Computed values

1. ZnCuO2 in P4/mmm, No. 123: vdW-DF3-opt1 D(E) averaged from about 0.4 eV below to about 0.4 eV above EF 0.362 states/eV per atom, ΔE_mix vs. Fm-3m ZnO and Fm-3m CuO 0.162 meV atom⁻¹
2. TiTaO4 in I41md, No. 109: BEEF-vdW D(E) averaged from about 0.4 eV below to about 0.4 eV above EF 0.440 states/eV per atom, spin polarization ratio near the Fermi energy 74.25 %, largest atomic spin magnetic moment 0.733 Bohr magnetons
3. Nb3C2P in P63/mmc, No. 194: r²SCAN D(E) averaged from about 0.4 eV below to about 0.4 eV above EF 0.444 states/eV per atom
4. Ba3SrGa4Si4 in P-6m2, -2.25% uniaxial strain along [0001]: r²SCAN D(E) averaged from about 0.4 eV below to about 0.4 eV above EF 0.403 states/eV per atom, strain energy 3.486 meV atom⁻¹, uniaxial stress σ (positive in tension) -1.884 GPa
5. Pb2Si2CGe3 in Cm, No. 8: GGA-PBEsol D(E) averaged from about 0.4 eV below to about 0.4 eV above EF 0.173 states/eV per atom, highest zone-center phonon frequency of the computed cell 680.5 1/cm
6. HfV2Mn in Immm, No. 71: HSE06 D(E) averaged from about 0.4 eV below to about 0.4 eV above EF 0.688 states/eV per atom
7. ordered Mg2.5Cd0.5Pt2Au in I4/mmm, No. 139: OFR2 D(E) averaged from about 0.4 eV below to about 0.4 eV above EF 0.250 states/eV per atom
8. RbAgSeTe2 in C2/c: GGA-PBEsol D(E) averaged from about 0.4 eV below to about 0.4 eV above EF 0.287 states/eV per atom